First-principles data

1. am-In2O3, O atom (bonded to 4 In; 3.86 Å from the defect) at an O vacancy (charge +2; the missing O was bonded to 4 In; nearest metals In at 2.2 Å, In at 2.6 Å, In at 2.7 Å, In at 2.8 Å and In at 3.6 Å): r2SCAN (remark: not checked against measurements; a learned potential made the glass; includes a lasting rearrangement of the glass; without the cell's charged background, about 0.2 eV higher per unit of positive charge; with the core hole its sign may differ) initial-state contribution to the O 1s binding energy shift from the average over O atoms in the defect-free film 0.57 eV, O 1s binding energy shift without final-state effects, relative to the same atom in the absence of the defect -0.01 eV
2. amorphous InGaZnO_x (In/Ga/Zn molar ratio 3/2/1), O atom (bonded to 2 In and 1 Ga; 3.33 Å from the defect) at interstitial H (charge -1; as H on metal; nearest metals In at 1.8 Å, Ga at 2.4 Å, Ga at 2.9 Å, In at 2.9 Å and Zn at 3.0 Å): r2SCAN (remark: not checked against measurements; a learned potential made the glass; usually not the lowest form at this charge; without the cell's charged background, about 0.2 eV higher per unit of positive charge; with the core hole its sign may differ) initial-state contribution to the O 1s binding energy shift from the average over O atoms in the defect-free film -0.86 eV, O 1s binding energy shift without final-state effects, relative to the same atom in the absence of the defect 0.06 eV
3. a-InGaO (In:Ga = 1:2), O atom (bonded to 3 Ga; 2.99 Å from the defect) at an O vacancy with one H 4.3 Å away (charge +1; as H on metal; the missing O was bonded to 1 In and 2 Ga; the metals nearest to the vacant site are Ga at 1.9 Å, In at 2.0 Å, Ga at 2.3 Å, In at 2.9 Å and Ga at 3.5 Å): r2SCAN (remark: not checked against measurements; a learned potential made the glass; without the cell's charged background, about 0.2 eV higher per unit of positive charge; with the core hole its sign may differ) initial-state contribution to the O 1s binding energy shift from the average over O atoms in the defect-free film 0.04 eV, O 1s binding energy shift without final-state effects, relative to the same atom in the absence of the defect -0.01 eV
4. a-GaZnO (Ga:Zn = 2:1), O atom (bonded to 2 Ga and 1 Zn; to 2 Ga and 2 Zn without the defect; 1.79 Å from the defect) at an O vacancy (charge 0; the missing O was bonded to 3 Ga; nearest metals Ga at 1.4 Å, Ga at 2.2 Å, Ga at 2.8 Å, Zn at 3.3 Å and Ga at 3.3 Å): r2SCAN (remark: not checked against measurements; a learned potential made the glass; with the core hole its sign may differ) initial-state contribution to the O 1s binding energy shift from the average over O atoms in the defect-free film 0.51 eV, O 1s binding energy shift without final-state effects, relative to the same atom in the absence of the defect 0.00 eV
5. amorphous Ga-Zn oxide (Ga:Zn = 1:1), O atom (bonded to 2 Ga and 1 Zn; 3.71 Å from the defect) at an O vacancy holding two H (charge 0; as two H on metals; the missing O was bonded to 2 Ga and 1 Zn; nearest metals Ga at 1.8 Å, Ga at 1.9 Å, Zn at 2.4 Å, Zn at 2.6 Å and Ga at 3.4 Å): r2SCAN (remark: not checked against measurements; a learned potential made the glass; includes a lasting rearrangement of the glass; with the core hole its sign may differ) initial-state contribution to the O 1s binding energy shift from the average over O atoms in the defect-free film -0.26 eV, O 1s binding energy shift without final-state effects, relative to the same atom in the absence of the defect -0.10 eV
6. a-GaZnO (Ga:Zn = 1:2), O atom (bonded to 1 Ga and 3 Zn; 3.34 Å from the defect) at an O vacancy holding one H (charge -1; as H on metal; the missing O was bonded to 1 Ga and 3 Zn; nearest metals Ga at 1.7 Å, Zn at 1.9 Å, Zn at 2.1 Å, Zn at 2.3 Å and Ga at 3.5 Å): r2SCAN (remark: not checked against measurements; a learned potential made the glass; metals trap two of the electrons, and in HSE06 such forms are almost never as stable as charge +1; without the cell's charged background, about 0.2 eV higher per unit of positive charge; with the core hole its sign may differ) initial-state contribution to the O 1s binding energy shift from the average over O atoms in the defect-free film -0.03 eV, O 1s binding energy shift without final-state effects, relative to the same atom in the absence of the defect -0.25 eV
7. amorphous In-Zn oxide (In:Zn = 1:2), O atom (bonded to 4 In; 3.79 Å from the defect) at interstitial H (charge +1; as a hydroxyl; nearest metals Zn at 2.2 Å, In at 2.5 Å, In at 2.7 Å, Zn at 2.8 Å and Zn at 2.9 Å): r2SCAN (remark: not checked against measurements; a learned potential made the glass; without the cell's charged background, about 0.2 eV higher per unit of positive charge; with the core hole its sign may differ) initial-state contribution to the O 1s binding energy shift from the average over O atoms in the defect-free film 0.54 eV, O 1s binding energy shift without final-state effects, relative to the same atom in the absence of the defect 0.35 eV
8. amorphous InGaZnO_x (In/Ga/Zn molar ratio 2/1/2), O atom (bonded to 1 In and 2 Zn; 3.78 Å from the defect) at an O vacancy with one H 3.5 Å away (charge -1; as H on metal; the missing O was bonded to 2 In and 1 Zn; the metals nearest to the vacant site are In at 1.6 Å, Zn at 1.7 Å, Zn at 1.8 Å, In at 3.6 Å and Zn at 4.0 Å): r2SCAN (remark: not checked against measurements; a learned potential made the glass; metals trap two of the electrons, and in HSE06 such forms are almost never as stable as charge +1; without the cell's charged background, about 0.2 eV higher per unit of positive charge; with the core hole its sign may differ) initial-state contribution to the O 1s binding energy shift from the average over O atoms in the defect-free film -0.43 eV, O 1s binding energy shift without final-state effects, relative to the same atom in the absence of the defect 0.07 eV
9. amorphous InGaZnO_x (In/Ga/Zn molar ratio 10/1/1), O atom (bonded to 4 In; 3.07 Å from the defect) at an O vacancy holding one H (charge +1; as H on metal; the missing O was bonded to 3 In and 1 Ga; nearest metals Ga at 1.9 Å, In at 2.3 Å, In at 2.5 Å, In at 2.8 Å and In at 3.5 Å): r2SCAN (remark: not checked against measurements; a learned potential made the glass; without the cell's charged background, about 0.2 eV higher per unit of positive charge; with the core hole its sign may differ) initial-state contribution to the O 1s binding energy shift from the average over O atoms in the defect-free film 0.01 eV, O 1s binding energy shift without final-state effects, relative to the same atom in the absence of the defect 0.20 eV
10. amorphous InGaZnO_x (In/Ga/Zn molar ratio 4/1/1), O atom (bonded to 2 In, 1 Ga and 1 Zn; 2.51 Å from the defect) at interstitial H (charge -1; as a hydroxyl; nearest metals Zn at 2.4 Å, In at 2.5 Å, Zn at 2.7 Å, In at 2.8 Å and In at 3.0 Å): r2SCAN (remark: not checked against measurements; a learned potential made the glass; it may ionize in a larger cell; metals trap two of the electrons, and in HSE06 such forms are almost never as stable as charge +1; without the cell's charged background, about 0.2 eV higher per unit of positive charge; with the core hole its sign may differ) initial-state contribution to the O 1s binding energy shift from the average over O atoms in the defect-free film 0.43 eV, O 1s binding energy shift without final-state effects, relative to the same atom in the absence of the defect 0.01 eV
11. amorphous InGaZnO4 (cooled at 3 K/ps), O atom (bonded to 2 In, 1 Ga and 1 Zn; to 1 In, 1 Ga and 1 Zn without the defect; 3.04 Å from the defect) at an O vacancy with one H 3.6 Å away (charge -1; as H on metal; the missing O was bonded to 2 In and 1 Zn; the metals nearest to the vacant site are Zn at 1.4 Å, Ga at 1.5 Å, In at 2.4 Å, Zn at 2.9 Å and Zn at 3.5 Å): r2SCAN (remark: not checked against measurements; a learned potential made the glass; metals trap two of the electrons, and in HSE06 such forms are almost never as stable as charge +1; without the cell's charged background, about 0.2 eV higher per unit of positive charge; with the core hole its sign may differ) initial-state contribution to the O 1s binding energy shift from the average over O atoms in the defect-free film -0.14 eV, O 1s binding energy shift without final-state effects, relative to the same atom in the absence of the defect 0.40 eV
12. a-InZnO (In:Zn = 1:3), O atom (bonded to 1 In and 3 Zn; 3.94 Å from the defect) at an O vacancy (charge 0; the missing O was bonded to 2 In and 2 Zn; nearest metals In at 1.5 Å, In at 2.0 Å, Zn at 2.5 Å, Zn at 2.9 Å and Zn at 3.0 Å): r2SCAN (remark: not checked against measurements; a learned potential made the glass; includes a lasting rearrangement of the glass; with the core hole its sign may differ) initial-state contribution to the O 1s binding energy shift from the average over O atoms in the defect-free film -0.05 eV, O 1s binding energy shift without final-state effects, relative to the same atom in the absence of the defect -0.03 eV
13. a-InGaO (In:Ga = 1:1), O atom (bonded to 3 In and 1 Ga; 3.31 Å from the defect) at an O vacancy holding one H (charge -1; as H on metal; the missing O was bonded to 2 In and 2 Ga; nearest metals Ga at 1.9 Å, In at 2.1 Å, In at 2.2 Å, Ga at 2.3 Å and Ga at 3.6 Å): r2SCAN (remark: not checked against measurements; a learned potential made the glass; metals trap two of the electrons, and in HSE06 such forms are almost never as stable as charge +1; without the cell's charged background, about 0.2 eV higher per unit of positive charge; with the core hole its sign may differ) initial-state contribution to the O 1s binding energy shift from the average over O atoms in the defect-free film 0.17 eV, O 1s binding energy shift without final-state effects, relative to the same atom in the absence of the defect -0.14 eV
14. amorphous InGaZnO_x (In/Ga/Zn molar ratio 2/3/1), O atom (bonded to 1 In and 2 Ga; 3.95 Å from the defect) at interstitial H (charge -1; as H on metal; nearest metals In at 1.8 Å, Zn at 1.9 Å, Ga at 2.3 Å, In at 2.6 Å and In at 3.5 Å): r2SCAN (remark: not checked against measurements; a learned potential made the glass; usually not the lowest form at this charge; includes a lasting rearrangement of the glass; without the cell's charged background, about 0.2 eV higher per unit of positive charge; with the core hole its sign may differ) initial-state contribution to the O 1s binding energy shift from the average over O atoms in the defect-free film 0.11 eV, O 1s binding energy shift without final-state effects, relative to the same atom in the absence of the defect 0.33 eV
15. a-GaZnO (Ga:Zn = 5:1), O atom (bonded to 2 Ga and 1 Zn; 3.79 Å from the defect) at interstitial H (charge -1; as H on metal; nearest metals Ga at 1.6 Å, Ga at 1.6 Å, Ga at 2.9 Å, Ga at 3.0 Å and Ga at 3.3 Å): r2SCAN (remark: not checked against measurements; a learned potential made the glass; usually not the lowest form at this charge; without the cell's charged background, about 0.2 eV higher per unit of positive charge; with the core hole its sign may differ) initial-state contribution to the O 1s binding energy shift from the average over O atoms in the defect-free film -0.09 eV, O 1s binding energy shift without final-state effects, relative to the same atom in the absence of the defect -0.06 eV
16. amorphous InGaZnO_x (In/Ga/Zn molar ratio 1/4/1), O atom (bonded to 2 Ga and 1 Zn; 3.29 Å from the defect) at interstitial H (charge -1; as H on metal; nearest metals Zn at 1.6 Å, Ga at 1.8 Å, Ga at 2.4 Å, Ga at 2.8 Å and Ga at 2.9 Å): r2SCAN (remark: not checked against measurements; a learned potential made the glass; usually not the lowest form at this charge; includes a lasting rearrangement of the glass; without the cell's charged background, about 0.2 eV higher per unit of positive charge; with the core hole its sign may differ) initial-state contribution to the O 1s binding energy shift from the average over O atoms in the defect-free film -0.09 eV, O 1s binding energy shift without final-state effects, relative to the same atom in the absence of the defect -0.16 eV
17. amorphous InGaZnO_x (In/Ga/Zn molar ratio 2/1/3), O atom (neighbours Zn at 1.87 Å (which has 3 O), Zn at 1.98 Å (4 O), Zn at 2.04 Å (4 O), Zn at 2.07 Å (5 O); 2.93 Å from the defect) at an O vacancy (charge +2; the missing O was bonded to 2 Ga and 1 Zn; nearest metals Ga at 1.4 Å, Zn at 2.2 Å, Ga at 2.5 Å, Zn at 2.7 Å and Zn at 2.8 Å): r2SCAN (remark: not checked against measurements; a learned potential made the glass; includes a lasting rearrangement of the glass; without the cell's charged background, about 0.2 eV higher per unit of positive charge; with the core hole its sign may differ) initial-state contribution to the O 1s binding energy shift from the average over O atoms in the defect-free film 0.83 eV, O 1s binding energy shift without final-state effects, relative to the same atom in the absence of the defect 0.81 eV
18. a-InGaO (In:Ga = 2:1), O atom (bonded to 3 In and 1 Ga; 3.44 Å from the defect) at interstitial H (charge -1; as a hydroxyl; nearest metals In at 2.6 Å, In at 2.6 Å, In at 2.8 Å, In at 2.9 Å and In at 3.3 Å): r2SCAN (remark: not checked against measurements; a learned potential made the glass; metals trap two of the electrons, and in HSE06 such forms are almost never as stable as charge +1; without the cell's charged background, about 0.2 eV higher per unit of positive charge; with the core hole its sign may differ) initial-state contribution to the O 1s binding energy shift from the average over O atoms in the defect-free film 0.41 eV, O 1s binding energy shift without final-state effects, relative to the same atom in the absence of the defect 0.35 eV
19. amorphous InGaZnO_x (In/Ga/Zn molar ratio 1/3/6), O atom (bonded to 1 Ga and 2 Zn; 2.68 Å from the defect) at an O vacancy holding one H (charge -1; as H on metal; the missing O was bonded to 4 Zn; nearest metals Zn at 1.6 Å, Zn at 1.8 Å, Zn at 1.8 Å, Zn at 2.3 Å and Zn at 3.1 Å): r2SCAN (remark: not checked against measurements; a learned potential made the glass; metals trap two of the electrons, and in HSE06 such forms are almost never as stable as charge +1; without the cell's charged background, about 0.2 eV higher per unit of positive charge; with the core hole its sign may differ) initial-state contribution to the O 1s binding energy shift from the average over O atoms in the defect-free film -0.46 eV, O 1s binding energy shift without final-state effects, relative to the same atom in the absence of the defect -0.21 eV
20. am-Ga2O3, O atom (bonded to 3 Ga; 3.38 Å from the defect) at interstitial H (charge -1; as H on metal; nearest metals Ga at 1.6 Å, Ga at 1.9 Å, Ga at 2.9 Å, Ga at 3.0 Å and Ga at 3.4 Å): r2SCAN (remark: not checked against measurements; a learned potential made the glass; usually not the lowest form at this charge; includes a lasting rearrangement of the glass; without the cell's charged background, about 0.2 eV higher per unit of positive charge; with the core hole its sign may differ) initial-state contribution to the O 1s binding energy shift from the average over O atoms in the defect-free film -0.64 eV, O 1s binding energy shift without final-state effects, relative to the same atom in the absence of the defect -0.31 eV
21. a-GaZnO (Ga:Zn = 1:5), O atom (bonded to 1 Ga and 3 Zn; 2.89 Å from the defect) at interstitial H (charge +1; as a hydroxyl; nearest metals Ga at 2.4 Å, Zn at 2.4 Å, Zn at 2.5 Å, Ga at 2.6 Å and Zn at 2.7 Å): r2SCAN (remark: not checked against measurements; a learned potential made the glass; without the cell's charged background, about 0.2 eV higher per unit of positive charge; with the core hole its sign may differ) initial-state contribution to the O 1s binding energy shift from the average over O atoms in the defect-free film 0.20 eV, O 1s binding energy shift without final-state effects, relative to the same atom in the absence of the defect 0.04 eV
22. a-InGaO (In:Ga = 1:5), O atom (bonded to 3 Ga; 2.53 Å from the defect) at an O vacancy holding one H (charge -1; as H on metal; the missing O was bonded to 3 Ga; nearest metals Ga at 1.4 Å, Ga at 1.9 Å, Ga at 2.0 Å, Ga at 3.2 Å and Ga at 3.5 Å): r2SCAN (remark: not checked against measurements; a learned potential made the glass; metals trap two of the electrons, and in HSE06 such forms are almost never as stable as charge +1; without the cell's charged background, about 0.2 eV higher per unit of positive charge; with the core hole its sign may differ) initial-state contribution to the O 1s binding energy shift from the average over O atoms in the defect-free film 0.14 eV, O 1s binding energy shift without final-state effects, relative to the same atom in the absence of the defect 0.28 eV
23. amorphous InGaZnO_x (In/Ga/Zn molar ratio 3/1/1), O atom (bonded to 1 In, 1 Ga and 1 Zn; 2.68 Å from the defect) at interstitial H (charge -1; as a hydroxyl; nearest metals Ga at 2.6 Å, Ga at 2.7 Å, In at 2.7 Å, In at 2.8 Å and In at 3.2 Å): r2SCAN (remark: not checked against measurements; a learned potential made the glass; metals trap two of the electrons, and in HSE06 such forms are almost never as stable as charge +1; without the cell's charged background, about 0.2 eV higher per unit of positive charge; with the core hole its sign may differ) initial-state contribution to the O 1s binding energy shift from the average over O atoms in the defect-free film -0.34 eV, O 1s binding energy shift without final-state effects, relative to the same atom in the absence of the defect -0.35 eV
24. a-InZnO (In:Zn = 1:5), O atom (bonded to 1 In and 3 Zn; 2.94 Å from the defect) at an O vacancy with one H 2.3 Å away (charge -1; as H on metal; the missing O was bonded to 1 In and 4 Zn; the metals nearest to the vacant site are Zn at 1.5 Å, Zn at 1.7 Å, Zn at 2.0 Å, Zn at 2.4 Å and In at 2.4 Å): r2SCAN (remark: not checked against measurements; a learned potential made the glass; it may ionize in a larger cell; metals trap two of the electrons, and in HSE06 such forms are almost never as stable as charge +1; without the cell's charged background, about 0.2 eV higher per unit of positive charge; with the core hole its sign may differ) initial-state contribution to the O 1s binding energy shift from the average over O atoms in the defect-free film 0.03 eV, O 1s binding energy shift without final-state effects, relative to the same atom in the absence of the defect -0.27 eV
25. amorphous InGaZnO_x (In/Ga/Zn molar ratio 1/1/2), O atom (bonded to 1 In and 2 Zn; 2.64 Å from the defect) at interstitial H (charge -1; as H on metal; nearest metals Ga at 1.7 Å, In at 1.9 Å, Zn at 2.8 Å, Zn at 2.9 Å and Zn at 3.2 Å): r2SCAN (remark: not checked against measurements; a learned potential made the glass; usually not the lowest form at this charge; without the cell's charged background, about 0.2 eV higher per unit of positive charge; with the core hole its sign may differ) initial-state contribution to the O 1s binding energy shift from the average over O atoms in the defect-free film -1.17 eV, O 1s binding energy shift without final-state effects, relative to the same atom in the absence of the defect -0.51 eV
26. a-InZnO (In:Zn = 2:1), O atom (bonded to 3 In and 1 Zn; 3.09 Å from the defect) at an O vacancy (charge +2; the missing O was bonded to 3 In; nearest metals In at 2.4 Å, In at 2.5 Å, Zn at 2.8 Å, In at 3.2 Å and In at 3.4 Å): r2SCAN (remark: not checked against measurements; a learned potential made the glass; without the cell's charged background, about 0.2 eV higher per unit of positive charge; with the core hole its sign may differ) initial-state contribution to the O 1s binding energy shift from the average over O atoms in the defect-free film 0.61 eV, O 1s binding energy shift without final-state effects, relative to the same atom in the absence of the defect 0.19 eV
27. a-InGaO (In:Ga = 3:1), O atom (neighbours Ga at 1.86 Å (which has 3 O), In at 2.13 Å (5 O), In at 2.21 Å (5 O); 1.88 Å from the defect) at an O vacancy with one H 3.6 Å away (charge -1; as H on metal; the missing O was bonded to 3 In and 1 Ga; the metals nearest to the vacant site are Ga at 1.3 Å, In at 1.7 Å, In at 2.6 Å, In at 2.6 Å and In at 3.7 Å): r2SCAN (remark: not checked against measurements; a learned potential made the glass; metals trap two of the electrons, and in HSE06 such forms are almost never as stable as charge +1; without the cell's charged background, about 0.2 eV higher per unit of positive charge; with the core hole its sign may differ) initial-state contribution to the O 1s binding energy shift from the average over O atoms in the defect-free film -0.27 eV, O 1s binding energy shift without final-state effects, relative to the same atom in the absence of the defect -0.78 eV
28. amorphous In-Ga-Zn oxide (In:Ga:Zn = 1:1:4), O atom (bonded to 1 In and 3 Zn; 2.22 Å from the defect) at an O vacancy (charge +2; the missing O was bonded to 1 In, 1 Ga and 2 Zn; nearest metals Zn at 2.1 Å, Zn at 2.3 Å, Ga at 2.3 Å, In at 2.6 Å and Ga at 2.9 Å): r2SCAN (remark: not checked against measurements; a learned potential made the glass; without the cell's charged background, about 0.2 eV higher per unit of positive charge; with the core hole its sign may differ) initial-state contribution to the O 1s binding energy shift from the average over O atoms in the defect-free film 1.14 eV, O 1s binding energy shift without final-state effects, relative to the same atom in the absence of the defect 0.89 eV
29. amorphous In-Ga-Zn oxide (In:Ga:Zn = 5:1:6), O atom (neighbours Zn at 2.02 Å (which has 4 O), Ga at 2.07 Å (5 O), Zn at 2.10 Å (4 O), In at 2.21 Å (5 O); 3.83 Å from the defect) at an O vacancy (charge +2; the missing O was bonded to 4 Zn; nearest metals Zn at 2.0 Å, Zn at 2.1 Å, Zn at 2.1 Å, Zn at 2.3 Å and Ga at 3.3 Å): r2SCAN (remark: not checked against measurements; a learned potential made the glass; without the cell's charged background, about 0.2 eV higher per unit of positive charge; with the core hole its sign may differ) initial-state contribution to the O 1s binding energy shift from the average over O atoms in the defect-free film 0.32 eV, O 1s binding energy shift without final-state effects, relative to the same atom in the absence of the defect -0.57 eV